Calculated properties

PBEsol ΔSCF on r2SCAN+rVV10 geometries gives a C atom (in a molecule with no bond to the surface; bonded to H, 2 C and Ru; one of 5 alike) of intact adsorbed (2,4-dimethylpentadienyl)(ethylcyclopentadienyl)ruthenium on a-SiO2 functionalized with OH at 4.1 groups/nm² (θ = 0.69 nm⁻²) (remark: its lab check passed, but had no case like this; one small patch, and a learned potential made the glass; the surface is metastable, as it has a lower form) a C 1s BE (vs. E_vac of the adsorbate-free surface, one-point calibration to experiment) of 289.97 eV.